compound  case  theory  ΔE$_{ZPE}$, adsorbed reactant to TS [eV]  transition-state ZPVE relative to that of the separated reactants [eV]  ZPVE correction to ΔE$_{coads}$ of the two molecules in the pre-reaction state [eV]  ZPE correction to the reaction energy (separated reactants → separated products) [eV]
Si(111) with a monolayer of H (one on each outermost Si atom)  etch step (*Si)GeBr3 + HF(g) + H2O(g) → *SiH + GeBr3F(g) + H2O(g) (HF breaking the last Ge-Si back bond, with H2O as the proton's relay), 1.15 nm² slab model  r²SCAN+rVV10  -0.12  0.03  0.15  0.01